Computed values

[harmonic transition-state theory on rev-vdW-DF2] elementary step MoO2F2* + * → MoOF2* + O* on Mo(111) (remark: this method missed its lab check on barriers): log10 of the forward rate constant in s⁻¹ at 200 °C = 5.8, log10 of the forward rate constant in s⁻¹ at 300 °C = 7.1, log10 of the forward rate constant in s⁻¹ at 400 °C = 8.0, log10(k_rev/s⁻¹) at 300 °C, per site at unit coverages = 6.3, log10 of the fraction of gas-phase collisions with the surface that lead to reaction at 300 °C = 0.0
[harmonic transition-state theory on rev-vdW-DF2] cyclo[C(C(CH2)2)CH(O)CHC(CH2)CHCH](ads) + O(ads) → cyclo[C(C(CH2)2)CH(O)CHC(CH)CHCH](ads) + OH(ads) on Ru(0001) (remark: this method missed its lab check on barriers): 200 °C forward rate constant per site at unit coverages, log10(k/s⁻¹) = -6.2, 300 °C forward rate constant per site at unit coverages, log10(k/s⁻¹) = -2.8, 400 °C forward rate constant per site at unit coverages, log10(k/s⁻¹) = -0.4, log10(k_rev/s⁻¹) at 300 °C, per site at unit coverages = 6.2